{"formula": "BaZn2Bi2", "sg": "I4/mmm", "case": "(100) surface, 7.5 Å film", "xc": "r²SCAN", "mean distance to the nearest neighbour [Å]": 2.878, "distance between the film's outermost nuclei [Å]": 4.991, "shortest distance between two atoms [Å]": 2.453}
{"formula": "SiO₂", "sg": "R32", "case": "(101̄0) face, slab thickness = 4.6 Å", "xc": "r²SCAN", "mean distance to the nearest neighbour [Å]": 1.602, "distance between the film's outermost nuclei [Å]": 2.339, "shortest distance between two atoms [Å]": 1.526}